{"compound": "CuRu2OI6", "space_group": "P2/m", "method": "r2SCAN+rVV10", "V/N [A^3/atom]": 29.3}